compound; space group; theory; net moment [μB per atom]
CuGaP; Pmm2; r2SCAN+rVV10; 0.00